DFT results

Task: estimate the DFT (r2SCAN) result for PdMo3V4 (space group P4/mmm).
Answer: L* 84, CIELAB red-green coordinate a* 0.00, color parameter b* 2 and chroma C* 2

Q: What does DFT (r2SCAN) give for Nb3Hf (space group Cmcm)?
A: The L* is 78, the CIELAB red-green coordinate a* is 6, the color parameter b* is 5 and the chroma C* is 8.

Task: estimate the DFT (r2SCAN) result for Sr2Pt2Al (space group Fdd2).
Answer: L* 80, CIELAB red-green coordinate a* -3, color parameter b* 13 and chroma C* 13

Q: What does DFT (r2SCAN) give for Ti5W (space group P-62m)?
A: The L* is 82, the CIELAB red-green coordinate a* is 3, the color parameter b* is 4 and the chroma C* is 5.

Q: What does DFT (r2SCAN) give for Zn8Ag3 (space group C2/m)?
A: The L* is 90, the CIELAB red-green coordinate a* is 1, the color parameter b* is 1 and the chroma C* is 1.

Q: What does r2SCAN+rVV10 give for HgK6O2 (space group P-31m)?
A: The L* is 49, the CIELAB red-green coordinate a* is 4, the color parameter b* is 16 and the chroma C* is 16.

Task: estimate the DFT (r2SCAN) result for GaPt6Y2 (space group C2/m).
Answer: L* 80, CIELAB red-green coordinate a* 0.00, color parameter b* 3 and chroma C* 3

Q: What does DFT (r2SCAN) give for SnPt2Mg3Ca2 (space group Cm)?
A: The L* is 77, the CIELAB red-green coordinate a* is 5, the color parameter b* is 3 and the chroma C* is 6.

Q: What does DFT (r2SCAN) give for Y2Ir5B4 (space group Fmmm)?
A: The L* is 76, the CIELAB red-green coordinate a* is -1, the color parameter b* is 2 and the chroma C* is 2.

Q: What does DFT (r2SCAN) give for PdIr3Ti4 (space group Pmma)?
A: The L* is 77, the CIELAB red-green coordinate a* is 2, the color parameter b* is 2 and the chroma C* is 3.

Q: What does DFT (r2SCAN) give for Sn3AuAs2 (space group Immm)?
A: The L* is 91, the CIELAB red-green coordinate a* is 1, the color parameter b* is 1 and the chroma C* is 1.

Task: estimate the DFT (r2SCAN) result for CaZn2 (space group Fd-3m).
Answer: L* 89, CIELAB red-green coordinate a* 7, color parameter b* -1 and chroma C* 7